First-principles data

Q: What does r²SCAN give for Zr₈Co₂RhCu intermetallic (#21)?
A: The DOS at E_F is 1.02 per eV per atom.

Task: estimate the r²SCAN result for Y₃Ni₇B₂ (yttrium nickel boride) (#194).
Answer: DOS at E_F 0.49 per eV per atom

Task: estimate the r2SCAN+U result for CaFeO3 (Pnma).
Answer: DOS at E_F 0.12 per eV per atom

Q: What does r²SCAN give for Ba2Mn2PuN6 (R-3m)?
A: The DOS at E_F is 0.12 per eV per atom.